formula  system  method  bond length from Cr to the ligand's O on N [Å]  shortest bond length from Cr to water [Å]  longest bond length from Cr to water [Å]
[Cr(NH2OH)(H2O)5]3+ (solvent: water)  octahedral, quartet, ligand bound by 1 O on N, protonated at amine N; ligand, in any protonation state: hydroxylamine  B3LYP-D4/C-PCM with no outer waters  1.909  2.002  2.032